| crystal | system | functional | remark | distance from Cu to its nearest atom [Å] |
|---|---|---|---|---|
| an extra Cu atom in amorphous sp²-bonded BN | charge -1, mean over cells' lowest sites | r2SCAN meta-GGA | this method missed its lab check; the glass is a bond-switching model | 1.89 |